DFT results

With hybrid DFT (HSE06), we obtain for orthorhombic ordered In₀.₂Ga₀.₂Al₀.₆As₀.₆Sb₀.₄ (C222, orthorhombic) a ΔE_mix vs. I4̄m2 Ga₂Al₃As₃Sb₂ and I4̄m2 In₂Al₃As₃Sb₂ of 0.268 meV per atom.